Simulation summary

We ran harmonic transition-state theory on rev-vdW-DF2 on the reaction N2* → 2 N* on Si-terminated ZrSi2(021) (axes c < a < b) (remark: this method missed its lab check on barriers) and found that its log10 of the forward rate constant in s⁻¹ at 200 °C is 1.8, its log10 of the forward rate constant in s⁻¹ at 300 °C is 3.5, its log10 of the forward rate constant in s⁻¹ at 400 °C is 4.6, its log₁₀(k_−1/s⁻¹), reverse step, per site with θ = 1 for each reacting adsorbate, T = 300 °C is -13.7 and its base-10 logarithm of the reactive sticking coefficient at 300 °C is -8.9.
When an Y atom occupying a Hf lattice site adjacent to an O-site vacancy (Y_Hf–V_O) in hafnium zirconate (HfZrO4) (Pc, No. 7) (polar orthorhombic phase, Hf and Zr in alternate (001) planes, charge +1, on the O site with 2 Hf at 2.04 to 2.13 Å and 1 Zr at 2.17 Å, atom: O with 2 Zr at 2.12 to 2.24 Å, 1 Hf at 2.17 Å and 1 Y at 2.27 Å, 2.3 Å from the defect) is calculated with r²SCAN, the ground-state partial charge on oxygen from Bader analysis is -1.36 e and the change in O Bader charge relative to the perfect crystal is -0.02 e.
When the F interstitial (F_i) in scandium trialuminide (Al3Sc) (Pm-3m, No. 221) (HF and H2 partial pressures of 1 bar each, compound formation neglected) is calculated with r²SCAN (remark: not checked against measurements), the log10 of the equilibrium concentration of dissolved F in atoms per host atom at 100 °C is -13.1, the log10 of the equilibrium concentration of dissolved F in atoms per host atom at 400 °C is -9.0 and the log10 of the equilibrium concentration of dissolved F in atoms per host atom at 800 °C is -6.9.
We ran r2SCAN+rVV10 on tetragonal (P42/nmc) HfO2 with Ta on 12.5% of the cation sites and N on 6.25% of the anion sites (stress-free, one quasi-random Hf28Ta4O60N4 cell) (remark: the tetragonal cell is distorted, and is tetragonal only on average) and found that its Bader charge of Ta (average) is 2.90 e, its Bader charge of Hf (average) is 2.73 e, its Bader charge of O (average) is -1.36 e and its Bader charge of N (average) is -1.66 e.
When the elementary step CH3CH2CH* + * → CH3CH2C* + H* on Ru(10-15) is calculated with r2SCAN+rVV10//rev-vdW-DF2 (remark: the same calculation in rev-vdW-DF2 missed its lab check), the transition-state energy relative to the adsorbed reactant is 0.11 eV.
We ran r²SCAN on an O atom (bonded to 3 In; 3.07 Å from the defect) at an O vacancy (charge 0; the missing O was bonded to 2 In and 1 Ga; nearest metals Ga at 1.8 Å, In at 2.1 Å, In at 2.6 Å, In at 3.1 Å and In at 3.2 Å) in amorphous mixed oxide of indium, gallium and zinc in the atomic proportions 10:1:1 (remark: such values missed their lab check; a learned potential made the glass; it may ionize in a larger cell) and found that its oxygen-17 quadrupolar coupling C_Q is 6.60 MHz and its asymmetry parameter η of the electric field gradient tensor is 0.39.
We ran HSE06-D3(BJ)//r2SCAN+rVV10 on the reaction O-H* + Si2Cl6 → O-Si(SiCl3)Cl2* + HCl (first ligand exchange; SiCl3 = trichlorosilyl) on non-crystalline SiO2 with 4.1 surface OH per nm² (lateral cell area of 1.45 nm²) (remark: not checked against measurements; one patch of a glass that a learned potential made) and found that its reactant adsorption energy (negative if bound) is -0.97 eV, its ΔE_rxn from the separated reactants to the separated products is -0.67 eV, its reaction energy at the most stable site found, from separated reactants to separated products is -0.80 eV, its E(adsorbed products) − E(separated reactants), before desorption is -1.08 eV and its product desorption energy is 0.40 eV.
When the band of the symmetric Si-H stretch of SiH3 bonded to Ge (one mode per cell) at the reacting site after the step SiH4(g) → SiH3* + H* (at two bonded surface atoms (bare Ge and bare Ge)) on H/Ge(110) (H-capped everywhere but the reacting site) (A_cell = 1.4 nm²) is calculated with GGA-PBEsol (remark: the product may have lower forms), the harmonic frequency is 2121 1/cm.
When a La atom occupying a Si lattice site (La_Si) in 3C-carborundum (F-43m, No. 216) (charge-neutral, 1 unpaired spin) is calculated with HSE06 (partly with r2SCAN force constants) + T-matrix and Boltzmann transport (remark: the same calculation in r2SCAN missed its lab check; leaves out scattering by the defect's spin or reorientation; may not be converged in the phonon mesh; rough, as it's largely extrapolated to long waves; from a small supercell, whose images affect the defect strongly), the κph (T = 300 K, n_def = 1 × 10²¹ cm⁻³) is 40.5 W/(m K).
When the 180° domain wall on (010) in polar orthorhombic (Pca21) ZrO2 (with the tetragonal pattern kept and the polar layers in register, at -2% biaxial strain across the polar axis) is calculated with r2SCAN+rVV10, the d_mean(Zr) inside a domain is 2.143 Å, the avg. Zr bond length, DW region is 2.218 Å and the mean Zr bond length at the transition state for domain-wall motion is 2.219 Å.
We ran RPBE on r2SCAN+rVV10 geometries on single Ta atom on Se-deficient freestanding monolayer GaSe, one Se atom removed from the top surface (remark: not checked against measurements; the atom pulls one of the sheet's from its place; leaving the opening costs more) and found that its through-plane migration barrier across the sheet from the deepest site is 1.96 eV.
When the elementary step BH2N(CH3)2* + * → BHN(CH3)2* + H* on Mo(110) is calculated with r2SCAN+rVV10//rev-vdW-DF2 (remark: the same calculation in rev-vdW-DF2 missed its lab check), the transition-state energy relative to the adsorbed reactant is 0.50 eV and the energy of the activated complex relative to the reactant in the gas phase is -2.28 eV.
We ran r²SCAN on the N_O defect in a-In-Ga-Zn-O with a cation ratio of In:Ga:Zn = 1:4:1 (in place of an O atom that had two Ga neighbors at 1.81 and 1.91 Å and one In neighbor at 2.12 Å) (remark: a learned potential made the glass; not checked against measurements, and a related check on crystals missed; a single hole may be bound too weakly; one site in one model) and found that its effective U parameter (correlation energy) is -0.04 eV.
We ran r2SCAN ΔSCF on r2SCAN+rVV10 geometries on a surface Hf atom (bonded to 6 O, and to C of the adsorbate; 1.5 Å below the adsorbate-free surface's top heavy atom) beside intact adsorbed 1,3-dimethylimidazol-2-ylidene on hydroxylated monoclinic HfO2(-111) surface (2.3 terminal OH/nm², 2.3 bridging OH/nm²) (0.76 nm⁻² coverage) (remark: its lab check passed, but had no case like this; less sure for a transition metal in a compound) and found that its Hf 4f7/2 relative binding energy (substrate line set to zero) is 0.10 eV, its Hf 4f7/2 BE shift from the substrate line (initial-state part only) is 0.07 eV and its final-state component of the Hf 4f7/2 CLS (referenced to the substrate line) is 0.03 eV.
When a Mo atom occupying a Mg lattice site (Mo_Mg) in magnesium aluminium oxide spinel (Fd-3m, No. 227) is calculated with HSE06 (remark: less sure for a partly filled d or f shell; the host's gap may be too narrow), the E(+1/0) - E_VBM is 4.91 eV, the E_CBM - E(+1/0) is 2.27 eV, the E(0/−1) - E_VBM is 6.16 eV and the E_CBM - E(0/−1) is 1.02 eV.
We ran LAK on r2SCAN geometries on a Ga atom (bonded to 5 O at 1.87 to 2.03 Å) in amorphous mixed oxide of indium, gallium and zinc in the atomic proportions 1:3:2 (melt-quench model no. 1, without defects) (remark: such values missed their lab check; a learned potential made the glass) and found that its NQCC C_Q for Ga-71 is -10.9 MHz.